{"compound": "orthorhombic Ga₂InS₃", "space_group": "No. 58", "system": "temperature: 300", "method": "Boltzmann equation in r²SCAN+rVV10", "mean κ_lat at T = 300 K obtained by solving the phonon Boltzmann equation with r2SCAN force constants [W/mK]": 6.98, "lattice thermal conductivity along the least conductive direction at 300 K (dispersion-corrected r2SCAN) [W/mK]": 2.65, "lattice thermal conductivity anisotropy κ_max/κ_min at 300 K (dispersion-corrected r2SCAN)": 5.5, "mean relative phonon linewidth at 300 K (dispersion-corrected r2SCAN) [%]": 0.8, "ratio of coherence conductivity κ_c to total lattice thermal conductivity κ_L at 300 K (BTE with the r2SCAN functional) [%]": 2.00}
{"compound": "cubic Ir₂MgTi", "space_group": "No. 225", "method": "r²SCAN", "cell volume per atom [A^3/atom]": 14.6}
{"compound": "cubic AlSb", "space_group": "No. 216", "method": "r²SCAN's bands fitted to HSE06's (with spin-orbit coupling)", "bandgap of the input band structure (HSE06 with SOC) [eV]": 1.56}
{"compound": "orthorhombic SbScTe₃", "space_group": "No. 62", "method": "a thermal average over PBEsol's bands (fitted to HSE06's, with spin-orbit coupling)", "HSE06 hole conductivity mass m*_cond [mₑ]": 0.651}